monoclinic Li4NiGeO6 (space group No. 5) | r2SCAN+U | calculated band gap 1.98 eV
rhombohedral TlFe(SO4)2 (space group No. 148) | r2SCAN+U | sizes of spin moments (with spin-orbit coupling, Fe) 4.07 μB